{"formula": "Pd3TlH", "sg": "No. 221", "case": "substitutional Ge impurity at the Tl site (Ge_Tl), sublattice concentration 1/7", "xc": "PBEsol", "substitution energy [eV]": -0.22}
{"formula": "alpha-TiAu", "case": "substitutional Ca impurity at the Ti site (Ca_Ti), sublattice concentration 1/16", "xc": "HSE06", "substitution energy [eV]": 2.09}
{"formula": "Ti3Zn2O", "sg": "No. 213", "case": "substitutional Cu impurity at the Zn site (Cu_Zn), sublattice concentration 1/8", "xc": "PBEsol", "substitution energy [eV]": 0.29}
{"formula": "NiNb2S4Se2", "case": "substitutional Te impurity at the S site (Te_S) (next to 3 Nb) in a sheet, sublattice concentration 1/12", "xc": "BEEF-vdW", "remark": "doubtful: it includes the strain energy of another functional's geometry", "substitution energy [eV]": 0.92}
{"formula": "Ti3Sb", "sg": "No. 139", "case": "substitutional Pb impurity at the Sb site (Pb_Sb), sublattice concentration 1/9", "xc": "r2SCAN", "substitution energy [eV]": 1.08}
{"formula": "IrB", "sg": "No. 187", "case": "substitutional C impurity at the B site (C_B), sublattice concentration 1/18", "xc": "TM", "remark": "doubtful: it includes the strain energy of another functional's geometry", "substitution energy [eV]": 2.58}
{"formula": "Sc4Ge2O", "sg": "No. 139", "case": "substitutional In impurity at the Ge site (In_Ge), sublattice concentration 1/10", "xc": "r2SCAN", "substitution energy [eV]": 1.06}
{"formula": "Rb2LiAsO4", "sg": "No. 4", "case": "substitutional Cs impurity at the Rb site (Cs_Rb) (7-fold site), sublattice concentration 1/8", "xc": "r2SCAN", "substitution energy [eV]": 0.06}
{"formula": "M-type LuTaO4", "sg": "No. 15", "case": "substitutional In impurity at the Lu site (In_Lu), sublattice concentration 1/4", "xc": "r2SCAN", "substitution energy [eV]": 5.97}
{"formula": "VTa2NbC4", "sg": "No. 166", "case": "substitutional W impurity at the Nb site (W_Nb), sublattice concentration 1/4", "xc": "SG4", "substitution energy [eV]": 1.49}
{"formula": "In4BiTe2", "sg": "No. 141", "case": "substitutional Cl impurity at the Te site (Cl_Te), sublattice concentration 1/8", "xc": "PBEsol", "substitution energy [eV]": -0.69}
{"formula": "NbMo3S4Se4", "sg": "No. 25", "case": "substitutional I impurity at the S site (I_S) (next to 3 Mo), sublattice concentration 1/16", "xc": "optB88-vdW", "remark": "doubtful: it includes the strain energy of another functional's geometry", "substitution energy [eV]": 0.94}
{"formula": "spinel GeCu2O4", "case": "substitutional P impurity at the O site (P_O), sublattice concentration 1/16", "xc": "BEEF-vdW", "remark": "doubtful: it includes the strain energy of another functional's geometry", "substitution energy [eV]": 3.17}
{"formula": "TaS2H", "sg": "No. 160", "case": "substitutional I impurity at the S site (I_S) (site 1 of 2), sublattice concentration 1/14", "xc": "r2SCAN+D3(BJ)", "substitution energy [eV]": 2.28}
{"formula": "KYSiS4", "sg": "No. 4", "case": "substitutional Hf impurity at the Y site (Hf_Y), sublattice concentration 1/4", "xc": "HSE06", "substitution energy [eV]": 2.78}
{"formula": "PtAg3", "sg": "No. 139", "case": "substitutional Au impurity at the Ag site (Au_Ag) (site 1 of 2), sublattice concentration 1/24", "xc": "TM", "remark": "doubtful: it includes the strain energy of another functional's geometry", "substitution energy [eV]": -0.10}